At the PBE+D3(BJ) level, akimotoite (MgSiO3) (space group R-3) shows a formation enthalpy of -2.79 eV/atom. When it is measured, the formation enthalpy is -1490 kJ/mol (ilmenite, 298 K).